Q: What does HSE06 ΔSCF on r2SCAN+rVV10 geometries give for a C atom (bonded to 3 H and C; one of 6 alike) of intact adsorbed La(iPrCp)3 on OH-terminated α-cristobalite SiO<sub>2</sub>(101) bearing 4.9 single Si–OH groups per square nanometer (adsorbate coverage of 0.61 per nm²) (remark: its lab check passed, but had no case like this)?
A: The C 1s BE (vs. E<sub>vac</sub> of the adsorbate-free surface, one-point calibration to experiment) is 289.77 eV.